Mn-site Mg (Mg_Mn) in τ-MnAl (site fraction 1/16) was studied in HSE (remark: doubtful), where its energy of substitution equals 0.4 eV.
Within GGA-PBEsol, Fe-site Cu (Cu_Fe) in Sc3Fe2Co7 [R-3m, #166] (site fraction 1/6) is found to have an energy of substitution of 0.2 eV.
Within HSE, C-site Si (Si_C) (site 4 of 4) in Ta2TiC3 [P-3m1, #164] (site fraction 1/24) is found to have an energy of substitution of 4.2 eV.
Within HSE, Cl substituting for S (site 5 of 5) in Cd4Zn4S5Te3 [P3m1] (1 in 15) is found to have an energy of substitution of 0.8 eV.
N-site As (As_N) (next to 2 Ga and 4 Sc) in Sc2InGaN4 [Pmmm, #47] (site fraction 1/16) was studied in r2SCAN+D3(BJ), where its energy of substitution equals 4.6 eV.
Co-site Ni (Ni_Co) in Ca2CoCuN2 [Pmmm, #47] (site fraction 1/4) was studied in r²SCAN, where its energy of substitution equals -0.1 eV.
Within SOGGA, Pd-site Ir (Ir_Pd) in PdF4 [I41md, #109] (site fraction 1/8) (remark: doubtful: it includes the strain energy of another functional's geometry) is found to have an energy of substitution of -0.8 eV.
Zn substituting for Ga (6-fold site) in a sheet of Ga2S3 (1 in 16) was studied in r2SCAN+rVV10, where its energy of substitution equals 1.3 eV.
Within PET-OMat-S (machine-learned potential), Hf-site Nb (Nb_Hf) in HfZrSn [P31m, #157] (site fraction 1/9) is found to have an energy of substitution of 0.4 eV.
Sc-site Sr (Sr_Sc) in ordered Sc0.2Al0.8N [I-4m2, #119] (site fraction 1/5) was studied in GGA-PBEsol, where its energy of substitution equals 5.0 eV.
Within PET-MAD-S 1.6 (machine-learned potential), Nb substituting for Ti (site 1 of 3) in Ti3TaAl8 [Amm2] (1 in 9) is found to have an energy of substitution of 0.3 eV.
Within PET-OMat-S (machine-learned potential), Te-site Br (Br_Te) (8-fold site) in Tl4PbTe3 [I4/mcm, #140] (site fraction 1/12) is found to have an energy of substitution of -0.7 eV.
Within GGA-PBEsol, Cu-site Zn (Zn_Cu) in FePt6Cu [P4/mmm, #123] (site fraction 1/4) is found to have an energy of substitution of -0.9 eV.
I-site Br (Br_I) in Cs2CaCl2I2 [I4/mmm, #139] (site fraction 1/10) was studied in PBEsol+D3(BJ) (remark: doubtful: it includes the strain energy of another functional's geometry), where its energy of substitution equals -0.3 eV.
Within r²SCAN, Bi substituting for Sb (site 4 of 7) in In5Al3PSb7 [Pm] (1 in 14) is found to have an energy of substitution of 0.5 eV.
Au-site Pd (Pd_Au) in Ca2PtAu [P4/mmm, #123] (site fraction 1/8) was studied in GGA-PBEsol, where its energy of substitution equals 0.2 eV.
Rh-site Ti (Ti_Rh) in AcRhH6 [R-3m, #166] (site fraction 1/4) was studied in r²SCAN, where its energy of substitution equals 2.2 eV.
Pb substituting for Y (site 1 of 2) in cubic Y2O3 [Ia-3] (1 in 16) was studied in GGA-PBEsol, where its energy of substitution equals 7.3 eV.
Within HSE06+D3(BJ), Se-site As (As_Se) (site 1 of 3) in TaW3S2Se6 [P-6m2, #187] (site fraction 1/18) is found to have an energy of substitution of 1.9 eV.
Sn-site Tl (Tl_Sn) (next to 1 Ge and 3 Sn) in Sn5Ge4Si3 [Cm, #8] (site fraction 1/15) was studied in r²SCAN, where its energy of substitution equals 0.7 eV.
Ge-site Nb (Nb_Ge) (4-fold site) in Ge3N4 [I41/amd, #141] (site fraction 1/12) was studied in TPSS (remark: doubtful: it includes the strain energy of another functional's geometry), where its energy of substitution equals -0.3 eV.
Cu-site W (W_Cu) (4-fold site) in paramelaconite (Cu4O3) (site fraction 1/16) was studied in WC (remark: doubtful: it includes the strain energy of another functional's geometry), where its energy of substitution equals -0.9 eV.
As-site Ge (Ge_As) (site 1 of 2) in InGa5P3As3 [Pmm2, #25] (site fraction 1/6) was studied in PBEsol+D3(BJ) (remark: doubtful: it includes the strain energy of another functional's geometry), where its energy of substitution equals 1.2 eV.
Within r2SCAN+rVV10, O-site N (N_O) (next to 2 Fe and 2 Ti) in FeTi2O5 [P-1, #2] (site fraction 1/20) is found to have an energy of substitution of 3.2 eV.
Hg substituting for Zn in BaAg2Zn2 [I4/mmm] (1 in 10) was studied in r²SCAN, where its energy of substitution equals -0.4 eV.
Within HSE, Si substituting for As (next to 2 Ga and 2 In) in InGa3PAs3 [P1] (1 in 12) (remark: doubtful: it includes the strain energy of another functional's geometry) is found to have an energy of substitution of 2.0 eV.
Mo substituting for Cr in CrAuSe4 [P2/m] (1 in 4) was studied in SevenNet-l3i5 (machine-learned potential), where its energy of substitution equals 0.4 eV.
Within HSE, Zn substituting for Au in HfAu2Al [Fm-3m] (1 in 16) (remark: doubtful) is found to have an energy of substitution of 1.0 eV.
Ge-site Al (Al_Ge) (site 9 of 13) in ordered Ge0.8125Si0.1875 [R3m, #160] (site fraction 1/39) was studied in HSE (remark: doubtful), where its energy of substitution equals 0.5 eV.
Within HSE, C-site Si (Si_C) (next to 4 Hf, 1 Nb and 1 Ta) in Hf2TaNbC4 [I4/mmm, #139] (site fraction 1/16) is found to have an energy of substitution of 4.0 eV.
Within r2SCAN+rVV10, Al-site Si (Si_Al) in Sr3TaAl2O9 [P-3m1, #164] (site fraction 1/6) is found to have an energy of substitution of -1.1 eV.
O-site S (S_O) (site 2 of 6) in LaTiNbO6 [C2, #5] (site fraction 1/24) was studied in SOGGA (remark: doubtful: it includes the strain energy of another functional's geometry), where its energy of substitution equals 3.3 eV.